At the r²SCAN-D4//ωB97X-D3(BJ) level, the product complex of the gas-phase abstraction Zn(C2H5)2 + O → Zn(C2H4)(C2H5) + OH (triplet) (remark: not checked against measurements) shows an enthalpy at 298 K relative to the separated reactants of -248.0 kJ/mol.
According to RPBE//rev-vdW-DF2, RuO₄ adsorbed on the Ru(101̄5) surface precovered with 8.9 × 10^14 CO/cm² (supercell area of 1.35 nm²) (remark: the same calculation in rev-vdW-DF2 missed its lab check on clean surfaces; the layer rearranges into a higher form than its reference, and a lower one may exist; it may split as it lands; the search may have missed a lower arrangement of the layer) has a change in adsorption energy from the clean surface (positive if weaker) of 3.73 eV.